DFT results

| Compound | Space group | System | Theory | Result |
|---|---|---|---|---|
| 2H-tantalum disulfide | - | -0.5% biaxial strain in the (0001) plane | optB88-vdW | density of states within about 0.2 eV of the Fermi level 0.802 states/eV per atom; energy relative to the unstrained cell 0.730 meV/atom; mean in-plane stress, positive in tension -1.351 GPa |
| copper gallium telluride CuGa$_2$Te$_4$ | P$\bar{4}$2m | - | PBEsol | density of states within about 0.2 eV of the Fermi level 0.488 states/eV per atom; energy relative to the Fmm2 structure 6.04 meV/atom |